Calculated properties

## trigonal zinc indium selenide Zn$_{2}$In$_{2}$Se$_{5}$ in No. 156
r²SCAN+U+rVV10 results
heat of formation: -0.7 eV/atom

## tetragonal HfTiAl$_{2}$ intermetallic in No. 139
r²SCAN, from the Fermi surface results
directionally averaged Drude plasma energy: 4.16 eV